Computed values

Formula  Space group  Theory  Remark  Formation energy from the elements [eV atom⁻¹]  measured
half-Heusler BiCuMg  F4̄3m  LDA  -  -0.13  -
cubic Cu₂In  Fd3̄m  MACE-MPA-0 (machine-learned potential)  -  -0.01  Cu2In (η, P63/mmc): formation enthalpy -24 kJ/mol, or -0.0829 eV/atom
trigonal Be₅CaP₄  P3̄m1  GGA-PBEsol  -  -0.43  -
monoclinic AlAuSe₂  C2/c  r²SCAN  -  -0.61  -
cubic ordered InSb₀.₂₅As₀.₇₅  Pm3̄m  HSE06  -  -0.03  -
LiLaSe2  R-3m  GGA-PBEsol  -  -1.71  -
HgAl2  Fm-3m  SOGGA  -  0.11  -
trigonal S₂Se₂SnW  P3̄m1  PET-OMat-S (machine-learned potential)  doubtful: it includes the strain energy of another functional's geometry  -0.28  -
tetragonal AlNaO₄V  I4̄  LDA  doubtful: it includes the strain energy of another functional's geometry  -2.66  -
tetragonal AgGa₂W  P4/mmm  SCAN  -  0.24  -
monoclinic ordered TaAs₀.₅P₀.₅  Cm  PET-MAD-S 1.6 (machine-learned potential)  -  -0.83  -
monoclinic As₂BrClSr₄  P2/m  SevenNet-l3i5 (machine-learned potential)  -  -1.67  -
Nb4CuIn  I422  SevenNet-0 (machine-learned potential)  -  0.16  -
orthorhombic AlMn₃Sn₂  Cmmm  r2SCAN+rVV10  not the ground state  -0.03  -
cubic Cu₄InMg  F4̄3m  rVV10  -  -0.09  -
triclinic AgAs₂F₁₂  P1̄  r2SCAN+D3(BJ)  -  -2.06  -